Simulation summary

DFT (r2SCAN) gives Rh2GeSb (#11) a ΔEf of -0.6 eV atom⁻¹.
DFT (r2SCAN) gives Zr4Ru5Al (#123) a ΔEf of -0.7 eV atom⁻¹.
r²SCAN+rVV10 predicts that SnBiSb (#156) has a Fermi-level density of states of 0.53 per eV per atom.
DFT (r2SCAN) predicts that Rh7Sn (#225) has a theoretical band-gap energy (incl. SOC) of 0.00 eV.